DFT results

HSE06 + spin-orbit coupling gives the Ge0.5Si0.5/Ge0.84375Si0.15625 heterojunction on Ge0.5Si0.5(110) a conduction band offset of Ge0.84375Si0.15625 with respect to Ge0.5Si0.5 of 0.136 eV, a valence band offset of Ge0.5Si0.5 with respect to Ge0.84375Si0.15625 of -0.369 eV, a calculated band gap of Ge0.5Si0.5 of 0.991 eV and a calculated band gap of Ge0.84375Si0.15625 of 0.759 eV. a dielectric-dependent hybrid + spin-orbit coupling predicts that the β-Al<sub>0.5</sub>In<sub>0.25</sub>Ga<sub>1.25</sub>O<sub>3</sub>/β-Al<sub>1.5</sub>In<sub>0.25</sub>Ga<sub>0.25</sub>O<sub>3</sub> heterojunction on β-Al<sub>0.75</sub>Ga<sub>1.25</sub>O<sub>3</sub>(−201) has a conduction band offset of β-Al<sub>1.5</sub>In<sub>0.25</sub>Ga<sub>0.25</sub>O<sub>3</sub> with respect to β-Al<sub>0.5</sub>In<sub>0.25</sub>Ga<sub>1.25</sub>O<sub>3</sub> of 0.764 eV, a calculated band gap of β-Al<sub>0.5</sub>In<sub>0.25</sub>Ga<sub>1.25</sub>O<sub>3</sub> of 5.25 eV and a calculated band gap of β-Al<sub>1.5</sub>In<sub>0.25</sub>Ga<sub>0.25</sub>O<sub>3</sub> of 6.37 eV. HSE06 + spin-orbit coupling gives the Ga<sub>0.5625</sub>In<sub>0.4375</sub>As/AlSb<sub>0.25</sub>As<sub>0.75</sub> heterojunction on In<sub>0.25</sub>Al<sub>0.75</sub>As(001) a conduction band offset of AlSb0.25As0.75 with respect to Ga0.5625In0.4375As of 0.614 eV, a valence band offset of Ga0.5625In0.4375As with respect to AlSb0.25As0.75 of 0.255 eV, a calculated band gap of Ga0.5625In0.4375As of 0.743 eV and a calculated band gap of AlSb0.25As0.75 of 1.61 eV. HSE06 + spin-orbit coupling predicts that Al0.25Ga0.75As/GaAs0.5625Sb0.4375 on GaAs(001) has a conduction band offset of GaAs<sub>0.5625</sub>Sb<sub>0.4375</sub> with respect to Al<sub>0.25</sub>Ga<sub>0.75</sub>As of -0.0217 eV, a valence band offset of Al<sub>0.25</sub>Ga<sub>0.75</sub>As with respect to GaAs<sub>0.5625</sub>Sb<sub>0.4375</sub> of -0.736 eV, a calculated band gap of Al<sub>0.25</sub>Ga<sub>0.75</sub>As of 1.62 eV and a calculated band gap of GaAs<sub>0.5625</sub>Sb<sub>0.4375</sub> of 0.866 eV. a dielectric-dependent hybrid + spin-orbit coupling predicts that the SrZrO<sub>3</sub>/AgNbO<sub>3</sub> heterojunction on PrScO<sub>3</sub>(001) (remark: this method failed a lab check: barrier for electrons) has a conduction band offset of AgNbO<sub>3</sub> with respect to SrZrO<sub>3</sub> of -2.31 eV. HSE06 + spin-orbit coupling gives the GaN/AlN heterojunction on Al<sub>0.375</sub>Ga<sub>0.625</sub>N(0001) a conduction band offset of AlN with respect to GaN of 1.37 eV, a calculated band gap of GaN of 3.28 eV and a calculated band gap of AlN of 5.29 eV. Experiment gives the interface of GaN with AlN a conduction band offset of 2.05 eV (in size, (0001) face). HSE06 + spin-orbit coupling predicts that In0.5625Ga0.4375As/InP on InP(001) has a conduction band offset of InP with respect to In<sub>0.5625</sub>Ga<sub>0.4375</sub>As of 0.330 eV, a valence band offset of In<sub>0.5625</sub>Ga<sub>0.4375</sub>As with respect to InP of 0.453 eV, a calculated band gap of In<sub>0.5625</sub>Ga<sub>0.4375</sub>As of 0.601 eV and a calculated band gap of InP of 1.38 eV. HSE06 + spin-orbit coupling predicts that In0.5Ga0.5As0.9375Sb0.0625/In0.125Al0.625Ga0.25As0.5Sb0.5 on InP(001) has a conduction band offset of In<sub>0.125</sub>Al<sub>0.625</sub>Ga<sub>0.25</sub>As<sub>0.5</sub>Sb<sub>0.5</sub> with respect to In<sub>0.5</sub>Ga<sub>0.5</sub>As<sub>0.9375</sub>Sb<sub>0.0625</sub> of 1.01 eV, a valence band offset of In<sub>0.5</sub>Ga<sub>0.5</sub>As<sub>0.9375</sub>Sb<sub>0.0625</sub> with respect to In<sub>0.125</sub>Al<sub>0.625</sub>Ga<sub>0.25</sub>As<sub>0.5</sub>Sb<sub>0.5</sub> of -0.0529 eV, a calculated band gap of In<sub>0.5</sub>Ga<sub>0.5</sub>As<sub>0.9375</sub>Sb<sub>0.0625</sub> of 0.562 eV and a calculated band gap of In<sub>0.125</sub>Al<sub>0.625</sub>Ga<sub>0.25</sub>As<sub>0.5</sub>Sb<sub>0.5</sub> of 1.52 eV. HSE06 + spin-orbit coupling gives the Ga<sub>0.3125</sub>Al<sub>0.6875</sub>N/AlN heterojunction on GaN(0001) a conduction band offset of AlN with respect to Ga0.3125Al0.6875N of 0.552 eV, a calculated band gap of Ga0.3125Al0.6875N of 4.45 eV and a calculated band gap of AlN of 5.08 eV. HSE06 + spin-orbit coupling gives In0.75Al0.1875Ga0.0625As/AlAs0.0625Sb0.9375 on In0.875Al0.125As(001) a conduction band offset of AlAs<sub>0.0625</sub>Sb<sub>0.9375</sub> with respect to In<sub>0.75</sub>Al<sub>0.1875</sub>Ga<sub>0.0625</sub>As of 1.06 eV, a valence band offset of In<sub>0.75</sub>Al<sub>0.1875</sub>Ga<sub>0.0625</sub>As with respect to AlAs<sub>0.0625</sub>Sb<sub>0.9375</sub> of -0.327 eV, a calculated band gap of In<sub>0.75</sub>Al<sub>0.1875</sub>Ga<sub>0.0625</sub>As of 0.651 eV and a calculated band gap of AlAs<sub>0.0625</sub>Sb<sub>0.9375</sub> of 1.38 eV. a dielectric-dependent hybrid + spin-orbit coupling gives the AgTaO<sub>3</sub>/NaTaO<sub>3</sub> heterojunction on SrTiO<sub>3</sub>(001) (remark: this method failed a lab check: barrier for electrons) a conduction band offset of NaTaO<sub>3</sub> with respect to AgTaO<sub>3</sub> of 0.253 eV. HSE06 + spin-orbit coupling gives the GaSb<sub>0.625</sub>P<sub>0.375</sub>/Al<sub>0.8125</sub>In<sub>0.1875</sub>P heterojunction on GaAs(001) a conduction band offset of Al0.8125In0.1875P with respect to GaSb0.625P0.375 of -0.403 eV, a valence band offset of GaSb0.625P0.375 with respect to Al0.8125In0.1875P of 1.52 eV, a calculated band gap of GaSb0.625P0.375 of 0.919 eV and a calculated band gap of Al0.8125In0.1875P of 2.04 eV. HSE06 + spin-orbit coupling gives the Zn<sub>0.3125</sub>Hg<sub>0.6875</sub>Te/Mg<sub>0.25</sub>Cd<sub>0.75</sub>Te heterojunction on CdTe(110) a conduction band offset of Mg0.25Cd0.75Te with respect to Zn0.3125Hg0.6875Te of 0.985 eV, a valence band offset of Zn0.3125Hg0.6875Te with respect to Mg0.25Cd0.75Te of 0.527 eV, a calculated band gap of Zn0.3125Hg0.6875Te of 0.124 eV and a calculated band gap of Mg0.25Cd0.75Te of 1.64 eV. HSE06 + spin-orbit coupling predicts that the In<sub>0.25</sub>Al<sub>0.1875</sub>Ga<sub>0.5625</sub>N/Ga<sub>0.875</sub>In<sub>0.125</sub>N heterojunction on GaN(0001) has a conduction band offset of Ga0.875In0.125N with respect to In0.25Al0.1875Ga0.5625N of 0.111 eV, a calculated band gap of In<sub>0.25</sub>Al<sub>0.1875</sub>Ga<sub>0.5625</sub>N of 2.68 eV and a calculated band gap of Ga0.875In0.125N of 2.75 eV. HSE06 + spin-orbit coupling gives the Ge<sub>0.9375</sub>Si<sub>0.0625</sub>/Ge<sub>0.21875</sub>Si<sub>0.78125</sub> heterojunction on Si<sub>0.25</sub>Ge<sub>0.75</sub>(001) a conduction band offset of Ge0.21875Si0.78125 with respect to Ge0.9375Si0.0625 of -0.560 eV, a valence band offset of Ge0.9375Si0.0625 with respect to Ge0.21875Si0.78125 of 0.486 eV, a calculated band gap of Ge0.9375Si0.0625 of 0.778 eV and a calculated band gap of Ge0.21875Si0.78125 of 0.705 eV. a dielectric-dependent hybrid + spin-orbit coupling predicts that the β-Ga<sub>1.75</sub>Al<sub>0.25</sub>O<sub>3</sub>/β-AlGa<sub>0.5</sub>In<sub>0.5</sub>O<sub>3</sub> heterojunction on β-Ga<sub>2</sub>O<sub>3</sub>(010) has a conduction band offset of β-AlGa0.5In0.5O3 with respect to β-Ga1.75Al0.25O3 of -0.192 eV, a calculated band gap of β-Ga1.75Al0.25O3 of 5.24 eV and a calculated band gap of β-AlGa0.5In0.5O3 of 5.14 eV. a dielectric-dependent hybrid + spin-orbit coupling gives AgNbO3/CaSnO3 on SrTiO3(001) (remark: this method failed a lab check: barrier for electrons) a conduction band offset of CaSnO<sub>3</sub> with respect to AgNbO<sub>3</sub> of 1.36 eV. HSE06 + spin-orbit coupling gives the Ga<sub>0.5625</sub>In<sub>0.4375</sub>As/Al<sub>0.5625</sub>In<sub>0.4375</sub>As heterojunction on GaAs(001) a conduction band offset of Al0.5625In0.4375As with respect to Ga0.5625In0.4375As of 0.566 eV, a valence band offset of Ga0.5625In0.4375As with respect to Al0.5625In0.4375As of 0.318 eV, a calculated band gap of Ga0.5625In0.4375As of 0.784 eV and a calculated band gap of Al0.5625In0.4375As of 1.67 eV. a dielectric-dependent hybrid + spin-orbit coupling predicts that CaSnO3/La0.5Y0.5LuO3 on PrScO3(001) (remark: this method failed a lab check: barrier for electrons) has a conduction band offset of La<sub>0.5</sub>Y<sub>0.5</sub>LuO<sub>3</sub> with respect to CaSnO<sub>3</sub> of 3.24 eV. HSE06 + spin-orbit coupling predicts that the Ga0.625In0.375As/Al0.75In0.25As heterojunction on Al0.75In0.25As(001) has a conduction band offset of Al0.75In0.25As with respect to Ga0.625In0.375As of 0.726 eV, a valence band offset of Ga0.625In0.375As with respect to Al0.75In0.25As of 0.439 eV, a calculated band gap of Ga0.625In0.375As of 0.764 eV and a calculated band gap of Al0.75In0.25As of 1.93 eV. HSE06 + spin-orbit coupling predicts that Ge/GaAs0.6875Sb0.3125 on GaAs(110) (remark: this method failed a lab check: barrier for electrons) has a conduction band offset of GaAs<sub>0.6875</sub>Sb<sub>0.3125</sub> with respect to Ge of 0.107 eV. HSE06 + spin-orbit coupling predicts that Si0.09375Ge0.90625/Si0.0625Ge0.8125Sn0.125 on Ge(110) has a conduction band offset of Si<sub>0.0625</sub>Ge<sub>0.8125</sub>Sn<sub>0.125</sub> with respect to Si<sub>0.09375</sub>Ge<sub>0.90625</sub> of -0.104 eV, a valence band offset of Si<sub>0.09375</sub>Ge<sub>0.90625</sub> with respect to Si<sub>0.0625</sub>Ge<sub>0.8125</sub>Sn<sub>0.125</sub> of -0.255 eV, a calculated band gap of Si<sub>0.09375</sub>Ge<sub>0.90625</sub> of 0.749 eV and a calculated band gap of Si<sub>0.0625</sub>Ge<sub>0.8125</sub>Sn<sub>0.125</sub> of 0.390 eV. HSE06 + spin-orbit coupling gives the In<sub>0.1875</sub>Ga<sub>0.8125</sub>As<sub>0.0625</sub>Sb<sub>0.9375</sub>/AlSb<sub>0.625</sub>As<sub>0.375</sub> heterojunction on GaSb(001) a conduction band offset of AlSb0.625As0.375 with respect to In0.1875Ga0.8125As0.0625Sb0.9375 of 0.356 eV, a valence band offset of In0.1875Ga0.8125As0.0625Sb0.9375 with respect to AlSb0.625As0.375 of 0.590 eV, a calculated band gap of In<sub>0.1875</sub>Ga<sub>0.8125</sub>As<sub>0.0625</sub>Sb<sub>0.9375</sub> of 0.380 eV and a calculated band gap of AlSb0.625As0.375 of 1.33 eV. HSE06 + spin-orbit coupling predicts that the Cd<sub>0.5625</sub>Zn<sub>0.4375</sub>Se/MgSe heterojunction on InP(001) has a conduction band offset of MgSe with respect to Cd0.5625Zn0.4375Se of 1.00 eV, a valence band offset of Cd0.5625Zn0.4375Se with respect to MgSe of 0.837 eV, a calculated band gap of Cd0.5625Zn0.4375Se of 1.68 eV and a calculated band gap of MgSe of 3.52 eV.